formula & space group & system & method & remark & ΔE_f [eV] \\
\hline
Mg2IrSi2 & P4/mbm & neutral iridium self-interstitial (Ir_i), 40 atoms per supercell, pure elements as reference & MACE-MPA-0 (machine-learned potential) & - & -0.78 \\
MgY3Ni8 & Cm & neutral nickel vacancy defect (v_Ni) (site 2 of 4), 36 atoms per supercell, pure elements as reference & PET-OMat-S (machine-learned potential) & - & 1.88 \\
MgZnGa4O8 & R3m & neutral Ga-on-Mg antisite, 56-atom cell, from the pure elements & PET-OMat-S (machine-learned potential) & - & 2.24 \\
Ge5Te6 & C2/m & neutral H interstitial, 33-atom cell, Ge-rich & DFT-HSE06 & doubtful: it includes the strain energy of another functional's geometry & 0.32 \\
Nb3Ru4Al & P4/mmm & neutral niobium vacancy defect (v_Nb) (14-fold site), 32 atoms per supercell, pure elements as reference & DFT-PBEsol & - & 1.41 \\
NbMo3C2N2 & P-6m2 & neutral niobium on the molybdenum site (Nb_Mo) (next to 3 C and 3 N), 32 atoms per supercell, pure elements as reference & optPBE-vdW & doubtful: it includes the strain energy of another functional's geometry & -0.80 \\
TaV2Mn3 & P4/mmm & neutral vanadium vacancy defect (Va_V), 24 atoms per supercell, pure elements as reference & DFT-PBEsol & - & 4.40 \\
SrMg11Ni & C2/m & neutral magnesium vacancy defect (v_Mg) (next to 12 Mg, 1 Ni and 1 Sr), 52 atoms per supercell, pure elements as reference & DFT-PBEsol & - & 0.88 \\
Y3PtGa3 & P-1 & neutral hydrogen in an interstitial position (H_i), 28 atoms per supercell, pure elements as reference & PET-OMat-S (machine-learned potential) & - & -0.67 \\
La2RuZn3 & R-3m & neutral zinc vacancy defect (v_Zn), 24 atoms per supercell, pure elements as reference & PET-OMAD-S (machine-learned potential) & - & 1.08 \\
Mg5Pt4Zn4 & P-1 & neutral platinum on the zinc site (Pt_Zn), 26 atoms per supercell, pure elements as reference & DFT-PBEsol & - & -0.29 \\
Cd6HgSe7 & R3m & neutral selenium vacancy defect (v_Se) (site 4 of 7), 42 atoms per supercell, pure elements as reference & PBEsol+D3(BJ) & doubtful: it includes the strain energy of another functional's geometry & 3.17 \\
Ti3Ru8Al5 & I4mm & neutral aluminum vacancy defect (v_Al) (site 5 of 5), 32 atoms per supercell, pure elements as reference & DFT-HSE06 & doubtful: it includes the strain energy of another functional's geometry & 5.37 \\
CdZn5O6 & Cm & neutral zinc vacancy defect (v_Zn) (site 2 of 5), 24 atoms per supercell, pure elements as reference & PBEsol+D3(BJ) & doubtful: it includes the strain energy of another functional's geometry & 5.89 \\
AgTlI2 & I4/mcm & neutral thallium vacancy defect (v_Tl), 32 atoms per supercell, pure elements as reference & DFT-r2SCAN & - & 1.88 \\
CaPb4S5 & Immm & neutral calcium on the lead site (Ca_Pb) (site 2 of 2), 30 atoms per supercell, pure elements as reference & DFT-PBEsol & - & -3.20 \\
Ba3Nb4O12 & Im-3m & neutral barium vacancy defect (v_Ba), 38 atoms per supercell, pure elements as reference & MACE-MPA-0 (machine-learned potential) & - & 3.25 \\
Hf3Zr3Ti2N8 & Cm & neutral N vacancy (next to 2 Hf, 2 Ti and 2 Zr), 48-atom cell, from the pure elements & DFT-r2SCAN & - & 3.48 \\
Ni3N & P6322 & neutral N vacancy, 24-atom cell, N-rich & DFT-PBEsol & - & 0.87 \\
HfAg3S4 & P-43m & neutral silver on the hafnium site (Ag_Hf), 32 atoms per supercell, pure elements as reference & PET-MAD-S 1.6 (machine-learned potential) & - & 7.29 \\
In4GaP2As3 & P1 & neutral arsenic vacancy defect (v_As) (site 3 of 3), 30 atoms per supercell, pure elements as reference & DFT-r2SCAN & - & 2.93 \\
TiTe & P4/nmm & neutral tellurium vacancy defect (v_Te), supercell size: 32 atoms, chemical potential limit: Ti-rich & rVV10 & - & 1.16 \\
Bi3InS6 & Cmc2_1 & neutral bismuth vacancy defect (v_Bi) (site 1 of 2), 40 atoms per supercell, pure elements as reference & DFT-HSE06 & doubtful: it includes the strain energy of another functional's geometry & 3.71 \\
Ca2Zn2SiGe & P-6m2 & neutral Ca vacancy, 24-atom cell, from the pure elements & DFT-PBEsol & - & 3.35 \\
WFePd6 & P4/mmm & neutral palladium vacancy defect (v_Pd) (next to 4 Fe and 8 Pd), 32 atoms per supercell, pure elements as reference & vdW-DF2 & doubtful: it includes the strain energy of another functional's geometry & 0.52 \\
TiSn3S6Se2 & C2 & neutral sulfur vacancy defect (v_S) (site 1 of 3), 24 atoms per supercell, pure elements as reference & r2SCAN+rVV10 & - & 1.53 \\
ordered InP0.375As0.625 & R3m & neutral oxygen in an interstitial position (O_i), 48 atoms per supercell, pure elements as reference & AM05 & doubtful: it includes the strain energy of another functional's geometry & -1.31 \\
RhPt3Pd3 & R-3 & neutral Rh vacancy, 28-atom cell, from the pure elements & DFT-PBEsol & - & 1.04 \\
Ba2SrIn2As4 & P-1 & neutral arsenic vacancy defect (v_As) (3-fold site), 36 atoms per supercell, pure elements as reference & MACE-MPA-0+D3(BJ) (machine-learned potential) & - & 1.69 \\
BaCuSi & P2_13 & neutral silicon on the copper site (Si_Cu), 24 atoms per supercell, pure elements as reference & rev-vdW-DF2 & doubtful: it includes the strain energy of another functional's geometry & 0.01 \\
ordered Zr0.25Ti0.75Pd3 & P4/mmm & neutral titanium vacancy defect (v_Ti) (site 1 of 2), 32 atoms per supercell, pure elements as reference & DFT-r2SCAN & - & 2.82 \\
ordered Ga0.125Al0.875P & P3m1 & neutral lithium in an interstitial position (Li_i), 48 atoms per supercell, pure elements as reference & PBEsol+D3 & doubtful: it includes the strain energy of another functional's geometry & 0.34 \\